First-principles data

amorphous Ga-Zn oxide (Ga:Zn = 1:1), O atom (bonded to 1 Ga and 3 Zn at 1.84 to 2.11 Å) (the higher in coupling of 2 such), defect-free, quenched sample 7
functional: r2SCAN with semicore states
remark: such values missed their lab check; a learned potential made the glass
¹⁷O QCC (C_Q): 2.65 MHz

clean tantalum (110) surface, ordered monolayer of the phosphonic acid C11H25O4P (R-PO(OH)2 → RPO3H* + ½ H2, R = 11-hydroxyundecyl)
functional: BEEF-vdW on rev-vdW-DF2 geometries
remark: not checked against measurements; a small difference, which magnifies errors
energy change per molecule added on taking the packing density from 3.72 to 4.35 per nm² (negative if energy is released): -5.2 eV
energy change per molecule added on taking the packing density from 4.35 to 5.21 per nm² (negative if energy is released): -0.6 eV

anatase TiO2 (I41/amd), Y on Ti's site, net spin 1 μB at charge 0 and 0 μB at charge -1
functional: DFT-r2SCAN
remark: the same atoms are lower as another defect; from an extrapolated curve; such barriers missed their lab check, and real ones can be far lower
nonradiative electron capture barrier in the Marcus approximation, charge state 0 before capture: 0.29 eV

reaction Ru(acac)* → Ru* + acac* on Al/Ru-terminated RuAl(110), acac: acetylacetonate
functional: rev-vdW-DF2
remark: this method puts whole depositions too far uphill
ΔE_rxn (species adsorbed separately): -0.04 eV